First-principles data

Crystal & Symmetry & Method & Remark & Result \\
\hline
SnCoNiS$_4$ & P4/nmm & r²SCAN+rVV10 & the magnetic order is undecided & largest site-resolved magnetic moment 0.54 μ_B; μ_0M_s 0.00 T; modulus of the electron spin polarization P(E$_F$) 0.00 %; E(lowest non-FM order) − E(FM) -3 meV per magnetic atom \\
Co$_{11}$O$_{15}$Te$_2$ & P$\bar{1}$ & r²SCAN+U+rVV10 & - & largest site-resolved magnetic moment 2.58 μ_B; μ_0M_s 0.00 T; E(lowest non-FM order) − E(FM) -52.4 meV per magnetic atom \\